Computed values

| Crystal | Symmetry | Case | Method | Theoretical band gap [eV] |
|---|---|---|---|---|
| Hg₃ZnS₄ | #38 | - | SOGGA11 | 0.75 |
| PtIrGeSi | #6 | +1.5% (010) biaxial strain, out-of-plane dimension fixed | PBEsol | 0.00 |